{"formula": "δ-CsI₃Pb", "sg": "#62", "case": "(010) surface plane, t_film = 9.5 Å", "xc": "PBEsol", "surface energy γ [J m⁻²]": 0.16}
{"formula": "TiMo", "sg": "C2/m", "case": "(110) surface, 9.8 Å film", "xc": "LDA", "surface energy γ [J m⁻²]": 2.76}
{"formula": "LiBO2", "sg": "I-42d", "case": "(110) surface, 8.9 Å film", "xc": "PET-OMAD-S+D3(BJ) (machine-learned potential)", "surface energy γ [J m⁻²]": 1.30}
{"formula": "CdHg₄S₅", "sg": "#44", "case": "(100) surface plane, t_film = 8.3 Å", "xc": "Stillinger-Weber (force field)", "surface energy γ [J m⁻²]": 0.71}
{"formula": "C54 Si₂Ti", "case": "(001) surface plane, t_film = 10.6 Å", "xc": "PBEsol", "surface energy γ [J m⁻²]": 2.12}
{"formula": "BeHgZnTe3", "sg": "Cm", "case": "(010) surface, 8.5 Å film", "xc": "r2SCAN", "surface energy γ [J m⁻²]": 0.24}
{"formula": "InLa₂O₆Sc", "sg": "#14", "case": "(010) surface plane, t_film = 5.9 Å", "xc": "MACE-MPA-0 (machine-learned potential)", "surface energy γ [J m⁻²]": 1.00}
{"formula": "O₄SiSn", "sg": "#65", "case": "(010) surface plane, t_film = 6.5 Å", "xc": "PW91", "remark": "doubtful: it includes the strain energy of another functional's geometry", "surface energy γ [J m⁻²]": 0.89}
{"formula": "MgZnO2", "sg": "C2/m", "case": "(100) surface, 19.3 Å film", "xc": "PBE", "surface energy γ [J m⁻²]": 0.73}
{"formula": "hexagonal SZn", "case": "(11-20) surface plane, t_film = 9.5 Å", "xc": "PBEsol", "surface energy γ [J m⁻²]": 0.48}
{"formula": "CdTe₅Zn₄", "sg": "#160", "case": "(11-20) surface plane, t_film = 4.3 Å", "xc": "LDA", "remark": "doubtful: it includes the strain energy of another functional's geometry", "surface energy γ [J m⁻²]": 0.41}
{"formula": "CoMnNiPd", "sg": "#25", "case": "(110) surface plane, t_film = 6.4 Å", "xc": "MACE-MPA-0 (machine-learned potential)", "surface energy γ [J m⁻²]": 1.53}
{"formula": "alpha-Ti", "sg": "#194", "case": "(0001) surface plane, t_film = 11.3 Å", "xc": "MEAM (force field)", "surface energy γ [J m⁻²]": 2.14, "experimental value": "Ti (P63/mmc): mean surface energy = 1.7 J/m²"}
{"formula": "As₂Zr", "sg": "#62", "case": "(001) surface plane, t_film = 9.0 Å", "xc": "PBE", "remark": "doubtful: it includes the strain energy of another functional's geometry", "surface energy γ [J m⁻²]": 1.23}
{"formula": "Ga3As2Bi", "sg": "I-4m2", "case": "(100) surface, 6.3 Å film", "xc": "PBEsol+D3(BJ)", "remark": "doubtful: it includes the strain energy of another functional's geometry", "surface energy γ [J m⁻²]": 0.83}
{"formula": "Au₂SnTe₃", "sg": "#44", "case": "(100) surface plane, t_film = 6.8 Å", "xc": "PBEsol", "surface energy γ [J m⁻²]": 0.27}
{"formula": "O₄TiZr", "sg": "#26", "case": "(110) surface plane, t_film = 3.6 Å", "xc": "rigid-ion Morse (force field)", "surface energy γ [J m⁻²]": 0.76}
{"formula": "O₃SiZn", "sg": "#12", "case": "(100) surface plane, t_film = 17.6 Å", "xc": "PBEsol+D3(BJ)", "remark": "doubtful: it includes the strain energy of another functional's geometry", "surface energy γ [J m⁻²]": 2.12}
{"formula": "Hf₂N₅Zr₃", "sg": "#12", "case": "(100) surface plane, t_film = 9.3 Å", "xc": "r²SCAN+SOC", "remark": "doubtful: it includes the strain energy of another functional's geometry", "surface energy γ [J m⁻²]": 2.63}
{"formula": "CGeSi₄", "sg": "#156", "case": "(11-20) surface plane, t_film = 7.2 Å", "xc": "PBEsol", "surface energy γ [J m⁻²]": 0.87}
{"formula": "AgGaSeTe", "sg": "P3m1", "case": "(11-20) surface, 7.7 Å film", "xc": "PBEsol", "surface energy γ [J m⁻²]": -0.18}
{"formula": "CrMo₂", "sg": "#139", "case": "(110) surface plane, t_film = 6.5 Å", "xc": "PBE", "remark": "doubtful", "surface energy γ [J m⁻²]": 2.85}
{"formula": "Pb₃S₂Se", "sg": "#164", "case": "(11-20) surface plane, t_film = 8.4 Å", "xc": "PET-OMat-S (machine-learned potential)", "surface energy γ [J m⁻²]": 0.24}
{"formula": "beta-N₄Si₃", "case": "(0001) surface plane, t_film = 7.3 Å", "xc": "MACE-MPA-0 (machine-learned potential)", "surface energy γ [J m⁻²]": 2.74, "experimental value": "N4Si3 (phase not stated): mean surface energy = 1.8 J/m² (clean powder surface)"}
{"formula": "wurtzite GaSb", "case": "(10-10) surface plane, t_film = 15.2 Å", "xc": "PBE", "surface energy γ [J m⁻²]": 0.38}
{"formula": "Fe₂NiPt", "sg": "#47", "case": "(110) surface plane, t_film = 8.5 Å", "xc": "WC", "remark": "doubtful: it includes the strain energy of another functional's geometry", "surface energy γ [J m⁻²]": 2.20}
{"formula": "Ni₄VZr", "sg": "#12", "case": "(100) surface plane, t_film = 7.8 Å", "xc": "PBEsol", "surface energy γ [J m⁻²]": 2.38}
{"formula": "wurtzite GaP", "sg": "#186", "case": "(11-20) surface plane, t_film = 3.9 Å", "xc": "WC", "remark": "doubtful: it includes the strain energy of another functional's geometry", "surface energy γ [J m⁻²]": 0.69, "experimental value": "GaP (zinc-blende, F-43m): surface energy = 1.9 J/m² ((110) face)"}
{"formula": "Ge₂W", "sg": "#139", "case": "(100) surface plane, t_film = 10.0 Å", "xc": "PBE", "surface energy γ [J m⁻²]": 1.89}
{"formula": "HfN₂Ti", "sg": "#187", "case": "(11-20) surface plane, t_film = 4.6 Å", "xc": "PBEsol", "remark": "doubtful: it includes the strain energy of another functional's geometry", "surface energy γ [J m⁻²]": 2.96}
{"formula": "AuRb", "sg": "#221", "case": "(110) surface plane, t_film = 8.9 Å", "xc": "vdW-DF-C09", "surface energy γ [J m⁻²]": 0.43}
{"formula": "GeO₄Sn", "sg": "#109", "case": "(110) surface plane, t_film = 4.7 Å", "xc": "PBE+D3", "remark": "doubtful: it includes the strain energy of another functional's geometry", "surface energy γ [J m⁻²]": 0.99}